Calculated properties

PBE0 predicts that La3ScGa2Te9 [P31m] (remark: doubtful: it includes the strain energy of another functional's geometry) has a mixing energy relative to LaScTe3 and LaGaTe3 in the P3m1 structure of 0.548 meV per atom.
vdW-DF2 predicts that La3Sc2GaTe9 [P31m] (remark: doubtful: it includes the strain energy of another functional's geometry) has a mixing energy relative to LaScTe3 and LaGaTe3 in the P3m1 structure of 6.234 meV per atom.